First-principles data

At the HSE06 on r2SCAN geometries level, an O atom (bonded to 1 In, 1 Ga and 2 Zn; to 1 In, 1 Ga and 1 Zn without the defect; 2.58 Å from the defect) at an O vacancy (charge 0; the missing O was bonded to 1 In, 1 Ga and 1 Zn; nearest metals Ga at 1.6 Å, In at 1.8 Å, Zn at 1.9 Å, Zn at 3.1 Å and Zn at 3.1 Å) in reduced-density amorphous InGaZnO4 (ρ = 5.53 g cm⁻³) (remark: such values missed their lab check; a learned potential made the glass; includes a lasting rearrangement of the glass) shows an electric quadrupole coupling constant C_Q of the O-17 nucleus of 6.54 MHz.